Ga3Al3As2Sb4 (space group Pm) was studied in r²SCAN, where its unit-cell parameter a equals 7.346 Å, its cell parameter along the b axis equals 4.242 Å and its c-axis lattice parameter equals 10.37 Å.

The (100) surface of Cd1 Hg1 S2 (space group No. 115) (14.5 Å slab) was studied in HSE, where its calculated bandgap energy equals 1.6 eV.

Al substituting for As in Ta5As2P3 (space group P-6m2) (1 in 6) was studied in r²SCAN, where its energy of substitution equals 2.9 eV.

A thin film exposing the (010) face of Cd1 Mg1 Te5 Zn3 (approximately 9 Å thick, indexed in the ordered unit cell, with Se on the outermost Te sites) was studied in GGA-PBEsol, where its ionization potential equals 5.5 eV.